DFT results

[RPBE] diffusion of the interstitial C along the Σ5 (310)[001] symmetric tilt grain boundary in fluorite CoSi2 (remark: not checked against measurements; the defect's lowest form includes an antisite, and might come apart; some host atoms leave their sites in the lowest form): minimum migration barrier over directions, relative to the bulk value = 0.29 eV, migration barrier in the easiest direction minus the bulk's, plus the segregation energy = -0.92 eV